Computed values

* gas-phase reaction SiH3(nPr) → SiH2 + C3H8: r²SCAN-D4//PBE0-D3(BJ) reaction enthalpy at 298 K 239.1 kJ/mol
* gas-phase reaction MoO2(acac)2 → MoO2(acac) + acac, acac: acetylacetonate: ωB97M(2)//PBE0-D3(BJ) (remark: not checked against measurements) reaction enthalpy at 298 K 325.8 kJ/mol
* gas-phase reaction WF6 + Si(OH)(NH2)3 → W(OSi(NH2)3)F5 + HF, second reactant: a molecular model of a silanol on nitride; surface modeled: silicon nitride: r²SCAN-D4//ωB97X-D3(BJ) (remark: not checked against measurements) reaction enthalpy at 298 K -23.9 kJ/mol
* gas-phase reaction TiCp(OMe)3 + HF → TiF(OMe)3 + CpH: ωB97M-V//PBE0-D3(BJ) (remark: not checked against measurements) reaction enthalpy at 298 K -50.5 kJ/mol, Gibbs energy of reaction at 298 K and 1 bar -64 kJ/mol, Gibbs energy of reaction at 500 K and 1 bar -72 kJ/mol, Gibbs energy of reaction at 700 K and 1 bar -78 kJ/mol
* the gas-phase ligand exchange WF6 + AlH3 → WHF5 + AlH2F: PW6B95-D3(BJ)//ωB97X-D3(BJ) (remark: not checked against measurements) reaction enthalpy at 298 K -17.0 kJ/mol
* gas-phase abstraction Ir(EtCp)(chd) + CH3 → Ir(cyclo[C(CH2CH2)CHCHCHCH])(chd) + CH4, chd: 1,3-cyclohexadiene: ωB97M-V//ωB97X-D3(BJ) (remark: this method missed its lab check on transition metals' reaction enthalpies) reaction enthalpy at 298 K -15.9 kJ/mol, Gibbs energy of reaction at 100 °C and 1 bar -15.4 kJ/mol, Gibbs energy of reaction at 200 °C and 1 bar -15.4 kJ/mol, Gibbs energy of reaction at 300 °C and 1 bar -15.3 kJ/mol, Gibbs energy of reaction at 400 °C and 1 bar -15.3 kJ/mol
* the gas-phase reaction WOI → WO + I: r²SCAN+rVV10//PBE0-D3(BJ) (remark: not checked against measurements; spin-orbit coupling is treated only roughly; a ground state's spin is unsure) reaction enthalpy at 298 K 344.3 kJ/mol
* gas-phase reaction Zn(C2H5)(hfac) → Zn(hfac) + C2H5, hfac: hexafluoroacetylacetonate: rev-vdW-DF2//PBE0-D3(BJ) (remark: not checked against measurements) reaction enthalpy at 298 K 273.8 kJ/mol
* the gas-phase reaction Al(N(CH3)2)2(CH3O) → Al(N(CH3)2)(CH3O) + N(CH3)2: r²SCAN+rVV10//PBE0-D3(BJ) (remark: not checked against measurements) reaction enthalpy at 298 K 347.8 kJ/mol
* ligand redistribution RhCl(PF3)2(g) + BH3(g) → RhH(PF3)2(g) + BH2Cl(g): ωB97M-V//ωB97X-D3(BJ) (remark: not checked against measurements) reaction enthalpy at 298 K -7.9 kJ/mol, Gibbs energy of reaction at 100 °C and 1 bar -15.5 kJ/mol, Gibbs energy of reaction at 200 °C and 1 bar -17.9 kJ/mol, Gibbs energy of reaction at 300 °C and 1 bar -20.4 kJ/mol, Gibbs energy of reaction at 400 °C and 1 bar -23.0 kJ/mol
* gas-phase reaction Rh(thd)3 + H2 → RhH(thd)2 + Hthd, thd: 2,2,6,6-tetramethyl-3,5-heptanedionato: ωB97M-V//PBE0-D3(BJ) (remark: not checked against measurements) reaction enthalpy at 298 K 77.8 kJ/mol, Gibbs energy of reaction at 298 K and 1 bar 47 kJ/mol, Gibbs energy of reaction at 500 K and 1 bar 24 kJ/mol, Gibbs energy of reaction at 700 K and 1 bar 3 kJ/mol
* the gas-phase reaction Zr(N(CH3)2)3Cp → Zr(CH3NCH2)(N(CH3)2)Cp + HN(CH3)2: ωB97M(2)//PBE0-D3(BJ) (remark: not checked against measurements) reaction enthalpy at 298 K 204.4 kJ/mol
* gas-phase reaction Mo(CH2CHCH2)Cp(CO)2 → MoCp(CO)2 + CH2CHCH2: optB88-vdW//PBE0-D3(BJ) (remark: not checked against measurements; a ground state's spin is unsure) reaction enthalpy at 298 K 324.2 kJ/mol
* the gas-phase reaction Ir(thd)(chd) + H2 → IrH(chd) + Hthd, chd: 1,3-cyclohexadiene, thd: 2,2,6,6-tetramethyl-3,5-heptanedionato: r²SCAN-D4//PBE0-D3(BJ) (remark: not checked against measurements) reaction enthalpy at 298 K 161.3 kJ/mol
* the gas-phase reaction AlH2(MeCp) → AlH3 + cyclo[C(CH2)CHCHCHCH]: r²SCAN+rVV10//PBE0-D3(BJ) (remark: the same calculation in ωB97M-V missed its lab check) reaction enthalpy at 298 K 216.8 kJ/mol
* gas-phase reaction SiH3Cl → SiH2 + HCl: ωB97M(2)//PBE0-D3(BJ) reaction enthalpy at 298 K 312.9 kJ/mol
* the gas-phase reaction GaMe2Cl + NH3 → GaMe2(NH2) + HCl: ωB97M(2)//PBE0-D3(BJ) (remark: not checked against measurements) reaction enthalpy at 298 K 82.9 kJ/mol
* ligand redistribution TiI4(g) + SiH(CH3)3(g) → TiHI3(g) + SiI(CH3)3(g): ωB97M-V//ωB97X-D3(BJ) (remark: not checked against measurements) reaction enthalpy at 298 K 55.2 kJ/mol, Gibbs energy of reaction at 100 °C and 1 bar 45.5 kJ/mol, Gibbs energy of reaction at 200 °C and 1 bar 42.1 kJ/mol, Gibbs energy of reaction at 300 °C and 1 bar 38.5 kJ/mol, Gibbs energy of reaction at 400 °C and 1 bar 34.7 kJ/mol
* gas-phase reaction GaMe2(NEt2) → GaMe2(NHEt) + C2H4: ωB97M(2)//PBE0-D3(BJ) (remark: not checked against measurements) reaction enthalpy at 298 K 76.2 kJ/mol
* gas-phase reaction ZrCl3(NEtMe) → ZrCl3(NHMe) + C2H4: r²SCAN-D4//PBE0-D3(BJ) (remark: not checked against measurements) reaction enthalpy at 298 K 94.1 kJ/mol
* gas-phase reaction of IrCl(CO)<sub>2</sub> with SiH<sub>2</sub>Cl<sub>2</sub> giving the oxidative-addition product Ir(SiH<sub>2</sub>Cl)Cl<sub>2</sub>(CO)<sub>2</sub>: r²SCAN-D4//ωB97X-D3(BJ) (remark: the same calculation in ωB97M-V missed its lab check on transition metals' reaction enthalpies) reaction enthalpy at 298 K -79.3 kJ/mol
* gas-phase reaction Si(CH3)2(N(CH3)2)2 + Si(O)(OSiH3)2 → Si(CH3)2(N(CH3)2)(OSi(OSiH3)2(N(CH3)2)), second reactant: a molecular model of a silanone, which is an Si=O; surface modeled: silica: PBE0-D3(BJ)//ωB97X-D3(BJ) (remark: not checked against measurements) reaction enthalpy at 298 K -339.4 kJ/mol
* the gas-phase reaction IrCp(chd) + H2 → IrH(chd) + CpH, chd: 1,3-cyclohexadiene: CCSD(T)//PBE0-D3(BJ) (remark: not checked against measurements) reaction enthalpy at 298 K 248.3 kJ/mol
* the gas-phase reaction BH2N(C(CH3)(NCH3))(CH3) → BH2N(C(CH3)(N))(CH3) + CH3: RPBE//PBE0-D3(BJ) (remark: not checked against measurements) reaction enthalpy at 298 K 293.4 kJ/mol